trigonal NiPd3In2 (space group P-3m1, trigonal) by HSE06 → V/N 15.9 Å³ per atom
rhombohedral Sr2BiSbO6 (space group R-3, rhombohedral), under 8 GPa by HSE06 → theoretical energy band gap 3.52 eV
cubic LaFeF6 (space group Fm-3m, cubic), biaxial ε∥ = +0.8%, (110) plane by PET-OMat-S (machine-learned potential) (remark: without LO-TO splitting) → highest Γ-point phonon frequency 580 cm⁻¹
CoNi3 (space group I4/mmm) by optB86b-vdW → V/N 10.6 Å³ per atom
W2CrFe (space group Fm-3m) by r2SCAN → theoretical energy band gap 0.00 eV
rhombohedral CdMn2SnO6 (space group R3, rhombohedral) by PET-OMat-S (machine-learned potential) → V/N 12.0 Å³ per atom
rhombohedral Nb2FeZn3 (space group R-3m, rhombohedral) by r2SCAN → net magnetization 0.00 Bohr magnetons per atom
Ti2BN (space group Cmcm), +2.25% shear strain between [100] and [010] by BLYP → density of states N(E) averaged over approximately EF ± 0.2 eV 0.370 states/eV per atom
orthorhombic NbSbS (space group Immm, orthorhombic) by BEEF-vdW → density of states N(E) averaged over approximately EF ± 0.2 eV 0.846 states/eV per atom
1T-hafnium disulphide, +1% axial strain in the [1-100] direction by DSH → theoretical energy band gap 1.91 eV; vs experiment: HfS2 (P-3m1): band gap = 1.96 eV (n-type)
Na2YScS4 (space group P2/m) by r2SCAN → ε(0) 14.0
monoclinic Ga3AlN3Sb (space group Cm, monoclinic), biaxial ε∥ = -1.2%, (001) plane by PET-OMat-S (machine-learned potential) (remark: without LO-TO splitting) → highest Γ-point phonon frequency 571 cm⁻¹
trigonal BaTiV2O8 (space group P-3m1, trigonal), at the lattice parameters of BaHfV2O8 by HSE06 → theoretical energy band gap 3.73 eV
tetragonal MnMg3Se4 (space group P-42m, tetragonal) by PBEsol → bulk modulus B0 49 GPa
orthorhombic ordered Ba0.25Sr0.75O (space group Cmmm, orthorhombic) by PBEsol → minimum optical phonon frequency ω_min at the Γ point (imaginary modes negative) 83.78 cm⁻¹, mean κ_lat (T = 300 K) 3.687 W/(m·K), isotopically pure lattice thermal conductivity κ_pure at 300 K, averaged over x, y and z 3.691 W/(m·K)
tetragonal Y2VAsO8 (space group I-4m2, tetragonal) by PET-OMAD-S (machine-learned potential) (remark: without LO-TO splitting) → highest Γ-point phonon frequency 882 cm⁻¹
rhombohedral SrCaPBr (space group R3m, rhombohedral) by PET-MAD-S 1.6+D3(BJ) (machine-learned potential) → minimum optical phonon frequency ω_min at the Γ point (imaginary modes negative) 76.40 cm⁻¹, mean κ_lat (T = 300 K) 1.931 W/(m·K), κL perpendicular to c at 300 K 2.207 W/(m·K), c-axis component of the lattice thermal conductivity tensor at 300 K 1.379 W/(m·K), isotopically pure lattice thermal conductivity κ_pure at 300 K, averaged over x, y and z 1.944 W/(m·K)
Cs2P2S5O (space group Imm2) by PBEsol → bulk modulus B0 9 GPa
tetragonal YFe2Al2C (space group P4/mmm, tetragonal) by r2SCAN → V/N 13.6 Å³ per atom
orthorhombic ordered CdSe0.75Te0.25 (space group Cmmm, orthorhombic) by HSE06 → theoretical energy band gap 0.00 eV
ScZn2SbS6 (space group R3) by MACE-MPA-0 (machine-learned potential) → elastic stiffness c44 12.99 GPa, highest Γ-point phonon frequency of the simulation cell 297.3 cm⁻¹, VRH Poisson's ratio 0.391, polycrystalline longitudinal sound velocity 4.927 km/s, isotropic aggregate VS 2.082 km/s, θD from elastic constants 256.9 K
monoclinic In2Ga2AsP2Sb (space group P2, monoclinic), under biaxial strain of +2% in the (100) plane, other dimensions fixed by r2SCAN → average distance from each atom to its closest neighbor 2.526 Å, minimum first-shell coordination distance d_min of In 2.606 Å, longest center-to-vertex distance in the In coordination polyhedron 2.763 Å
orthorhombic Pd3Sn (space group Pmmn, orthorhombic) by optB88-vdW (remark: doubtful: it includes the strain energy of another functional's geometry) → enthalpy of formation -0.30 eV atom⁻¹
K2PbF6 (space group P-3m1) by vdW-DF-C09 → enthalpy of formation -2.69 eV atom⁻¹